Computed values

Formula  Symmetry  Theory  per-atom electron population of the occupied Zr(4d) states  Occupied Zr 4d band centre relative to EF [eV]  per-atom electron population of the occupied Ir(5d) states  Occupied Ir 5d band centre relative to EF [eV]  per-atom electron population of the occupied Pd(4d) states  Occupied Pd 4d band centre relative to EF [eV]
Zr3IrPd  Cmcm, #63  r2SCAN  3.0  -2.31  8.0  -3.38  9.2  -3.90